Simulation summary

Within r²SCAN, an aluminum vacancy (V_Al) in α-aluminum(III) oxide [R-3c] (total magnetic moment 3 μB for q = 0 and 2 μB for q = -1) (remark: the spin is unsure; from an extrapolated curve; such barriers missed their lab check, and real ones can be far lower) is found to have a classical hole capture barrier at charge -1 from the configuration coordinate diagram of 0.02 eV.
Carbon substituting for oxygen (C_O) in monoclinic hafnium(IV) oxide [P21/c] (oxygen site having 3 hafnium neighbours, mean distance 2.08 Å, excess of spin-up over spin-down worth 0 μB at charge +4 and 1 μB at charge +3, charge +3 relaxed to a metastable form) was studied in HSE06 (remark: it has rearranged away from the named sites; such barriers missed their lab check, and real ones can be far lower), where its height of the crossing point above the initial-state minimum in the configuration coordinate diagram, electron capture at q = +4 equals 1.19 eV and its nonradiative electron capture barrier in the Marcus approximation, charge state +4 before capture equals 0.39 eV.
Within DD-r2SCAN, interstitial Ru in wurtzite GaN [P63mc] (net spin 1 μB at charge +1 and 0 μB at charge 0, in a metastable form at charge +1) (remark: one charge is never the lowest (negative U); the spin is unsure; such barriers missed their lab check, and real ones can be far lower) is found to have a height of the crossing point above the initial-state minimum in the configuration coordinate diagram, electron capture at q = +1 of 0.14 eV, a nonradiative electron capture barrier in the Marcus approximation, charge state +1 before capture of 0.15 eV and an Eb (Marcus), hole capture, q = 0 of 2.08 eV.
Within HISS, the complex formed by an oxygen vacancy and hafnium substituting for indium (V_O–Hf_In) in indium gallium zinc oxide (InGaZnO4) [P2/m] (ordered cation sublattice, In site [6 O, avg. 2.19 Å] and O site [1 Ga + 3 In, avg. 2.15 Å], net moment 0 μB (charge +3) and 1 μB (charge +2)) (remark: one charge is never the lowest (negative U); the pair isn't bound at some charges; such barriers missed their lab check, and real ones can be far lower) is found to have a classical hole capture barrier at charge +2 from the configuration coordinate diagram of 1.01 eV.
Manganese substituting for silicon (Mn_Si) in 4H-carborundum (at the h site of Si, total magnetic moment 2 μ_B for q = +1 and 3 μ_B for q = 0) was studied in HISS (remark: such barriers missed their lab check, and real ones can be far lower), where its classical hole capture barrier at charge 0 from the configuration coordinate diagram equals 0.57 eV and its Eb (Marcus), hole capture, q = 0 equals 0.42 eV.
A substitutional manganese impurity (Mn_Si) in elemental silicon (Si) (total magnetic moment 3 μB for q = 0 and 4 μB for q = -1) was studied in HISS (remark: may be a broken-symmetry spin state; the carrier changes its orbital on the way; from an extrapolated curve; such barriers missed their lab check, and real ones can be far lower), where its height of the crossing point above the initial-state minimum in the configuration coordinate diagram, electron capture at q = 0 equals 0.92 eV and its classical hole capture barrier at charge -1 from the configuration coordinate diagram equals 1.89 eV.
Within r²SCAN, gold substituting for silicon (Au_Si) in α-quartz silicon(IV) oxide (total magnetic moment 0 μB for q = -1 and 1 μB for q = -2) (remark: a lower electronic state was found; one vibration describes it poorly; such barriers missed their lab check, and real ones can be far lower) is found to have a height of the crossing point above the initial-state minimum in the configuration coordinate diagram, electron capture at q = -1 of 0.19 eV, a nonradiative electron capture barrier in the Marcus approximation, charge state -1 before capture of 0.01 eV and an Eb (Marcus), hole capture, q = -2 of 1.18 eV.
Silicon on the nitrogen site (Si_N) in β-trisilicon tetranitride [P63/m] (on N bonded to 3 Si at 1.73 Å on average, magnetization 1 μB per cell at charge +2 and 0 μB per cell at charge +1) was studied in HSE06 (remark: such barriers missed their lab check, and real ones can be far lower), where its classical hole capture barrier at charge +1 from the configuration coordinate diagram equals 0.10 eV and its Eb (Marcus), hole capture, q = +1 equals 0.10 eV.
Zr on Al's site in wurtzite AlN [P63mc] (net spin 1 μB at charge 0 and 2 μB at charge -1) was studied in r²SCAN (remark: such barriers missed their lab check, and real ones can be far lower), where its height of the crossing point above the initial-state minimum in the configuration coordinate diagram, electron capture at q = 0 equals 0.07 eV and its nonradiative electron capture barrier in the Marcus approximation, charge state 0 before capture equals 0.07 eV.
The iridium interstitial (Ir_i) in gallium monoarsenide (GaAs) (total magnetic moment 1 μB for q = +2 and 2 μB for q = +1) was studied in HSE06 (remark: the spin is unsure; from an extrapolated curve; such barriers missed their lab check, and real ones can be far lower), where its classical hole capture barrier at charge +1 from the configuration coordinate diagram equals 0.01 eV.
Gallium substituting for hafnium (Ga_Hf) in ordered Hf0.5Zr0.5O2 [Pc] (total magnetic moment 0 μB for q = -1 and 1 μB for q = -2) was studied in HSE06 (remark: one charge is never the lowest (negative U); from an extrapolated curve; such barriers missed their lab check, and real ones can be far lower), where its height of the crossing point above the initial-state minimum in the configuration coordinate diagram, electron capture at q = -1 equals 0.25 eV and its nonradiative electron capture barrier in the Marcus approximation, charge state -1 before capture equals 0.24 eV.